Simulation summary

HfTi₂SiC₄ (P3m1, no. 156), under biaxial strain of -0.8% in the (0001) plane by r²SCAN => lowest q = 0 optical phonon frequency ν_opt (minus sign if imaginary) 70.85 1/cm